First-principles data

At the r2SCAN+U level, Cs3CoN6O12 (space group Fm-3) shows an average QTAIM atomic volume of Cs of 35.7 Å^3, an average QTAIM atomic volume of Co of 7.9 Å^3, an average QTAIM atomic volume of N of 6.9 Å^3 and an average QTAIM atomic volume of O of 16.4 Å^3.

At the r²SCAN level, Y7Pt2S2 (space group Imm2) shows an average QTAIM atomic volume of Y of 18.8 Å^3, an average QTAIM atomic volume of Pt of 39.2 Å^3 and an average QTAIM atomic volume of S of 29.0 Å^3.

At the r²SCAN level, CoVHf (space group Amm2) shows an average QTAIM atomic volume of Hf of 14.6 Å^3, an average QTAIM atomic volume of V of 13.5 Å^3 and an average QTAIM atomic volume of Co of 15.8 Å^3.

According to r2SCAN+U, Fe2Mo3O8 (space group Cmc21) has an average QTAIM atomic volume of Fe of 10.5 Å^3, an average QTAIM atomic volume of Mo of 9.9 Å^3 and an average QTAIM atomic volume of O of 12.0 Å^3.

According to r²SCAN, Au3AgBa2Ge4 (space group P-4m2) has an average QTAIM atomic volume of Ba of 25.3 Å^3, an average QTAIM atomic volume of Ag of 20.9 Å^3, an average QTAIM atomic volume of Au of 25.5 Å^3 and an average QTAIM atomic volume of Ge of 20.0 Å^3.

According to r²SCAN, Ag2SrGe2 (space group I4/mmm) has an average QTAIM atomic volume of Sr of 19.1 Å^3, an average QTAIM atomic volume of Ag of 21.4 Å^3 and an average QTAIM atomic volume of Ge of 22.7 Å^3.

At the r²SCAN level, PdZn2F8 (space group C2/m) shows an average QTAIM atomic volume of Zn of 8.6 Å^3, an average QTAIM atomic volume of Pd of 10.5 Å^3 and an average QTAIM atomic volume of F of 12.8 Å^3.

At the r²SCAN level, AlCsP2O7 (space group P21/c) shows an average QTAIM atomic volume of Cs of 32.7 Å^3, an average QTAIM atomic volume of Al of 3.2 Å^3, an average QTAIM atomic volume of P of 2.7 Å^3 and an average QTAIM atomic volume of O of 15.1 Å^3.

At the r²SCAN level, Ni4Rh3Zn (space group I4/mmm) shows an average QTAIM atomic volume of Ni of 10.9 Å^3, an average QTAIM atomic volume of Rh of 14.7 Å^3 and an average QTAIM atomic volume of Zn of 10.8 Å^3.

At the r2SCAN+U level, Fe2Pb3F12 (space group P-1) shows an average QTAIM atomic volume of Pb of 20.8 Å^3, an average QTAIM atomic volume of Fe of 7.2 Å^3 and an average QTAIM atomic volume of F of 13.6 Å^3.

According to r²SCAN, A15 V3Pd (space group Pm-3n) has an average QTAIM atomic volume of V of 11.7 Å^3 and an average QTAIM atomic volume of Pd of 20.3 Å^3.

At the r²SCAN level, Al2S3 (space group C2/m) shows an average QTAIM atomic volume of Al of 5.0 Å^3 and an average QTAIM atomic volume of S of 28.1 Å^3.

According to r²SCAN, AlMo4S8 (space group F-43m) has an average QTAIM atomic volume of Al of 5.4 Å^3, an average QTAIM atomic volume of Mo of 12.8 Å^3 and an average QTAIM atomic volume of S of 22.2 Å^3.

According to r2SCAN+rVV10, CdBaSbF (space group P4/nmm) has an average QTAIM atomic volume of Ba of 25.8 Å^3, an average QTAIM atomic volume of Cd of 22.5 Å^3, an average QTAIM atomic volume of Sb of 38.7 Å^3 and an average QTAIM atomic volume of F of 15.0 Å^3.

At the r²SCAN level, BiSn2Mg4 (space group P21/m) shows an average QTAIM atomic volume of Mg of 8.9 Å^3, an average QTAIM atomic volume of Sn of 46.3 Å^3 and an average QTAIM atomic volume of Bi of 45.0 Å^3.

According to r²SCAN, V2CuAg2BaO8 (space group P-1) has an average QTAIM atomic volume of Ag of 18.0 Å^3, an average QTAIM atomic volume of Ba of 23.2 Å^3, an average QTAIM atomic volume of Cu of 9.5 Å^3, an average QTAIM atomic volume of V of 7.3 Å^3 and an average QTAIM atomic volume of O of 13.5 Å^3.

At the r²SCAN level, Ag14AuIn (space group Amm2) shows an average QTAIM atomic volume of Ag of 17.4 Å^3, an average QTAIM atomic volume of Au of 20.5 Å^3 and an average QTAIM atomic volume of In of 17.4 Å^3.

At the r²SCAN level, PtCa8N4 (space group F-43m) shows an average QTAIM atomic volume of Ca of 15.9 Å^3, an average QTAIM atomic volume of Pt of 50.3 Å^3 and an average QTAIM atomic volume of N of 23.8 Å^3.

At the r2SCAN+rVV10 level, C12H24N6O6S4 (space group P-1) shows an average QTAIM atomic volume of C of 9.2 Å^3, an average QTAIM atomic volume of H of 4.4 Å^3, an average QTAIM atomic volume of O of 16.7 Å^3, an average QTAIM atomic volume of N of 17.0 Å^3 and an average QTAIM atomic volume of S of 16.4 Å^3.

According to r2SCAN+rVV10, LiPtCl4 (space group C2/c) has an average QTAIM atomic volume of Li of 3.5 Å^3, an average QTAIM atomic volume of Pt of 16.1 Å^3 and an average QTAIM atomic volume of Cl of 26.9 Å^3.

At the r²SCAN level, IrCaSb2 (space group P4/nmm) shows an average QTAIM atomic volume of Ca of 13.8 Å^3, an average QTAIM atomic volume of Ir of 22.5 Å^3 and an average QTAIM atomic volume of Sb of 29.2 Å^3.

At the r²SCAN level, ScAgSe2 (space group Cm) shows an average QTAIM atomic volume of Ag of 19.7 Å^3, an average QTAIM atomic volume of Sc of 11.0 Å^3 and an average QTAIM atomic volume of Se of 28.6 Å^3.

At the r²SCAN level, Bi2RhNi (space group P-3m1) shows an average QTAIM atomic volume of Ni of 13.7 Å^3, an average QTAIM atomic volume of Rh of 19.0 Å^3 and an average QTAIM atomic volume of Bi of 24.0 Å^3.

At the r²SCAN level, Ca2Au3ZnSn4 (space group P-4m2) shows an average QTAIM atomic volume of Ca of 15.6 Å^3, an average QTAIM atomic volume of Au of 28.9 Å^3, an average QTAIM atomic volume of Zn of 17.6 Å^3 and an average QTAIM atomic volume of Sn of 25.2 Å^3.

According to r²SCAN, La2YRu (space group Cmcm) has an average QTAIM atomic volume of La of 29.2 Å^3, an average QTAIM atomic volume of Y of 25.4 Å^3 and an average QTAIM atomic volume of Ru of 34.5 Å^3.

At the r2SCAN+rVV10 level, C28H36O2S4Si2 (space group P-1) shows an average QTAIM atomic volume of H of 7.1 Å^3, an average QTAIM atomic volume of Si of 4.6 Å^3, an average QTAIM atomic volume of C of 10.5 Å^3, an average QTAIM atomic volume of O of 18.4 Å^3 and an average QTAIM atomic volume of S of 25.6 Å^3.

According to r²SCAN, SnInPt2Ca (space group P21/m) has an average QTAIM atomic volume of Ca of 14.9 Å^3, an average QTAIM atomic volume of Pt of 27.9 Å^3, an average QTAIM atomic volume of In of 21.3 Å^3 and an average QTAIM atomic volume of Sn of 20.6 Å^3.

According to r²SCAN, Al4CuIrSr2 (space group Amm2) has an average QTAIM atomic volume of Sr of 20.4 Å^3, an average QTAIM atomic volume of Ir of 40.7 Å^3, an average QTAIM atomic volume of Cu of 27.8 Å^3 and an average QTAIM atomic volume of Al of 16.3 Å^3.

According to r²SCAN, Sn3TlSr4 (space group Pmm2) has an average QTAIM atomic volume of Sr of 22.8 Å^3, an average QTAIM atomic volume of Tl of 47.0 Å^3 and an average QTAIM atomic volume of Sn of 47.9 Å^3.

According to r²SCAN, Rb3In(IO3)6 (space group P-1) has an average QTAIM atomic volume of Rb of 25.9 Å^3, an average QTAIM atomic volume of In of 11.8 Å^3, an average QTAIM atomic volume of I of 16.2 Å^3 and an average QTAIM atomic volume of O of 16.6 Å^3.

According to r²SCAN, Pb2LiIO6 (space group C2/m) has an average QTAIM atomic volume of Li of 3.2 Å^3, an average QTAIM atomic volume of Pb of 19.6 Å^3, an average QTAIM atomic volume of I of 8.1 Å^3 and an average QTAIM atomic volume of O of 13.1 Å^3.

According to r²SCAN, Pt7Ca2BaB2 (space group R-3m) has an average QTAIM atomic volume of Ba of 20.0 Å^3, an average QTAIM atomic volume of Ca of 13.6 Å^3, an average QTAIM atomic volume of Pt of 20.9 Å^3 and an average QTAIM atomic volume of B of 6.6 Å^3.